Calculated properties

At the DFT-r2SCAN level, YFePt6 (No. 123) shows an Y 4d electron count per atom (filled states) of 2.2, an yttrium 4d band centre (filled states only, Fermi level at zero) of -3.42 eV, a Fe 3d electron count per atom (filled states) of 6.3, an iron 3d band centre (filled states only, Fermi level at zero) of -4.30 eV, a Pt 5d electron count per atom (filled states) of 9.0 and a platinum 5d band centre (filled states only, Fermi level at zero) of -3.35 eV.

At the DFT-r2SCAN level, ThPtSi (No. 109) shows a Si 3p electron count per atom (filled states) of 2.9 and a silicon 3p band centre (filled states only, Fermi level at zero) of -2.95 eV.

At the DFT-r2SCAN level, Mo4Fe2Si5 (No. 72) shows a Mo 4d electron count per atom (filled states) of 5.5, a molybdenum 4d band centre (filled states only, Fermi level at zero) of -2.93 eV, a Fe 3d electron count per atom (filled states) of 6.9, an iron 3d band centre (filled states only, Fermi level at zero) of -2.95 eV, a Si 3p electron count per atom (filled states) of 2.8 and a silicon 3p band centre (filled states only, Fermi level at zero) of -4.60 eV.

At the r2SCAN+rVV10 level, C12H14N4O5 (No. 2) shows a C 2p electron count per atom (filled states) of 2.5, a barycentre of the filled part of the C 2p band referenced to the valence band edge Ev of -5.65 eV, a H 1s electron count per atom (filled states) of 0.5, a barycentre of the filled part of the H 1s band referenced to the valence band edge Ev of -7.18 eV, an O 2p electron count per atom (filled states) of 4.8 and a barycentre of the filled part of the O 2p band referenced to the valence band edge Ev of -4.64 eV.

According to DFT-r2SCAN, Sc5PtIn4 (P4/mmm) has a Sc 3d electron count per atom (filled states) of 1.8, a scandium 3d band centre (filled states only, Fermi level at zero) of -1.86 eV, a Pt 5d electron count per atom (filled states) of 9.0, a platinum 5d band centre (filled states only, Fermi level at zero) of -4.06 eV, an In 5s electron count per atom (filled states) of 1.2 and an indium 5s band centre (filled states only, Fermi level at zero) of -5.91 eV.

According to DFT-r2SCAN, MnNi4 (No. 71) has a Mn 3d electron count per atom (filled states) of 5.7, a manganese 3d band centre (filled states only, Fermi level at zero) of -2.68 eV, a Ni 3d electron count per atom (filled states) of 8.8 and a nickel 3d band centre (filled states only, Fermi level at zero) of -2.30 eV.

At the r2SCAN+rVV10 level, Bi4Sb2S9 (C2/c) shows a Bi 6s electron count per atom (filled states) of 1.9, a barycentre of the filled part of the Bi 6s band referenced to the valence band edge Ev of -10.16 eV, a Bi 6p electron count per atom (filled states) of 2.2, a Sb 5s electron count per atom (filled states) of 1.9, a barycentre of the filled part of the Sb 5s band referenced to the valence band edge Ev of -8.00 eV and a Sb 5p electron count per atom (filled states) of 2.3.

At the DFT-r2SCAN level, InGaN2 (I-42d) shows an In 5s electron count per atom (filled states) of 0.8, a barycentre of the filled part of the In 5s band referenced to the valence band edge Ev of -5.60 eV, an In 5p electron count per atom (filled states) of 1.0, a barycentre of the filled part of the In 5p band referenced to the valence band edge Ev of -2.98 eV, a Ga 4s electron count per atom (filled states) of 0.8 and a barycentre of the filled part of the Ga 4s band referenced to the valence band edge Ev of -7.32 eV.

According to DFT-r2SCAN, NASICON-type Ti4Sn(PO4)6 has a Ti 3d electron count per atom (filled states) of 1.9, a barycentre of the filled part of the Ti 3d band referenced to the valence band edge Ev of -4.25 eV, a Sn 5s electron count per atom (filled states) of 1.9, a barycentre of the filled part of the Sn 5s band referenced to the valence band edge Ev of -3.10 eV, a Sn 5p electron count per atom (filled states) of 0.8 and a barycentre of the filled part of the Sn 5p band referenced to the valence band edge Ev of -3.90 eV.

At the r2SCAN+rVV10 level, LaSbS2Br2 (P21/c) shows a La 5d electron count per atom (filled states) of 1.7, a La 4f electron count per atom (filled states) of 0.2, a barycentre of the filled part of the La 4f band referenced to the valence band edge Ev of -1.54 eV, a Sb 5s electron count per atom (filled states) of 1.8, a barycentre of the filled part of the Sb 5s band referenced to the valence band edge Ev of -7.89 eV and a Sb 5p electron count per atom (filled states) of 2.4.

At the DFT-r2SCAN level, Sc3NiGa3Sn2 (No. 189) shows a Sc 3d electron count per atom (filled states) of 1.9, a scandium 3d band centre (filled states only, Fermi level at zero) of -2.09 eV, a Ni 3d electron count per atom (filled states) of 8.8, a nickel 3d band centre (filled states only, Fermi level at zero) of -2.39 eV, a Ga 4s electron count per atom (filled states) of 1.1 and a gallium 4s band centre (filled states only, Fermi level at zero) of -6.93 eV.

According to DFT-r2SCAN, ZrRuPtIn (No. 216) has an In 5s electron count per atom (filled states) of 1.1, an indium 5s band centre (filled states only, Fermi level at zero) of -7.03 eV, an In 5p electron count per atom (filled states) of 2.3 and an indium 5p band centre (filled states only, Fermi level at zero) of -3.85 eV.

According to DFT-r2SCAN, Ti4GeC2Bi (No. 187) has a C 2p electron count per atom (filled states) of 3.4, a carbon 2p band centre (filled states only, Fermi level at zero) of -3.71 eV, a Bi 6s electron count per atom (filled states) of 1.7, a bismuth 6s band centre (filled states only, Fermi level at zero) of -12.01 eV and a Bi 6p electron count per atom (filled states) of 3.5.

According to DFT-r2SCAN, Fe6Zn2Ga (No. 12) has a Ga 4p electron count per atom (filled states) of 3.0 and a gallium 4p band centre (filled states only, Fermi level at zero) of -3.81 eV.

At the DFT-r2SCAN level, KNpN2 (No. 12) shows a N 2p electron count per atom (filled states) of 3.8 and a barycentre of the filled part of the N 2p band referenced to the valence band edge Ev of -2.71 eV.

According to r2SCAN+rVV10, Ba2Sr2As2O (No. 139) has an O 2p electron count per atom (filled states) of 5.4 and a barycentre of the filled part of the O 2p band referenced to the valence band edge Ev of -3.02 eV.

At the r2SCAN+rVV10 level, Ca3Pt2Bi3 (No. 63) shows a Pt 5d electron count per atom (filled states) of 9.3, a platinum 5d band centre (filled states only, Fermi level at zero) of -3.15 eV, a Bi 6s electron count per atom (filled states) of 1.8, a bismuth 6s band centre (filled states only, Fermi level at zero) of -11.39 eV, a Bi 6p electron count per atom (filled states) of 4.0 and a bismuth 6p band centre (filled states only, Fermi level at zero) of -3.07 eV.

At the DFT-r2SCAN level, marrite (AgPbAsS3) shows an Ag 4d electron count per atom (filled states) of 9.8, a barycentre of the filled part of the Ag 4d band referenced to the valence band edge Ev of -3.08 eV, a Pb 6s electron count per atom (filled states) of 1.9, a barycentre of the filled part of the Pb 6s band referenced to the valence band edge Ev of -7.17 eV, a Pb 6p electron count per atom (filled states) of 1.5 and an As 4s electron count per atom (filled states) of 1.7.

At the r2SCAN+rVV10 level, Cd(NO3)2·4H2O (Fdd2) shows a N 2p electron count per atom (filled states) of 1.8, a barycentre of the filled part of the N 2p band referenced to the valence band edge Ev of -7.58 eV, a H 1s electron count per atom (filled states) of 0.4, a barycentre of the filled part of the H 1s band referenced to the valence band edge Ev of -6.91 eV, a Cd 4d electron count per atom (filled states) of 10 and a barycentre of the filled part of the Cd 4d band referenced to the valence band edge Ev of -5.81 eV.

At the DFT-r2SCAN level, K2Hg(SeO3)2 (No. 166) shows a K 3p electron count per atom (filled states) of 6.0, a barycentre of the filled part of the K 3p band referenced to the valence band edge Ev of -11.77 eV, a Hg 5d electron count per atom (filled states) of 9.9, a barycentre of the filled part of the Hg 5d band referenced to the valence band edge Ev of -4.73 eV, a Se 4p electron count per atom (filled states) of 2.2 and a barycentre of the filled part of the Se 4p band referenced to the valence band edge Ev of -4.64 eV.

At the r2SCAN+rVV10 level, KHg2AlBr4 (No. 1) shows a K 3p electron count per atom (filled states) of 6.0, a barycentre of the filled part of the K 3p band referenced to the valence band edge Ev of -14.09 eV, a Hg 5d electron count per atom (filled states) of 10, a barycentre of the filled part of the Hg 5d band referenced to the valence band edge Ev of -5.43 eV, an Al 3p electron count per atom (filled states) of 1.6 and a Br 4p electron count per atom (filled states) of 5.5.

At the DFT-r2SCAN level, Li2Pt2Zn3Al (No. 115) shows a Pt 5d electron count per atom (filled states) of 9.3, a platinum 5d band centre (filled states only, Fermi level at zero) of -3.75 eV, a Zn 3d electron count per atom (filled states) of 10, a zinc 3d band centre (filled states only, Fermi level at zero) of -7.47 eV, an Al 3p electron count per atom (filled states) of 2.8 and an aluminum 3p band centre (filled states only, Fermi level at zero) of -3.63 eV.

At the r2SCAN+rVV10 level, K3NaU3S8 (No. 166) shows a K 3p electron count per atom (filled states) of 6.0, a barycentre of the filled part of the K 3p band referenced to the valence band edge Ev of -14.28 eV, a U 6d electron count per atom (filled states) of 2.4, a U 5f electron count per atom (filled states) of 2.9, a barycentre of the filled part of the U 5f band referenced to the valence band edge Ev of -0.97 eV and a S 3p electron count per atom (filled states) of 4.7.

According to DFT-r2SCAN, Mn3RhP2 (No. 26) has a Mn 3d electron count per atom (filled states) of 5.7, a manganese 3d band centre (filled states only, Fermi level at zero) of -2.99 eV, a Rh 4d electron count per atom (filled states) of 8.3, a rhodium 4d band centre (filled states only, Fermi level at zero) of -3.42 eV, a P 3p electron count per atom (filled states) of 4.0 and a phosphorus 3p band centre (filled states only, Fermi level at zero) of -5.03 eV.